Computed values

| crystal | symmetry | theory | volume per atom [Å3/atom] |
|---|---|---|---|
| O4PdSb | P2/c, monoclinic | DFT (r2SCAN) | 11.5 |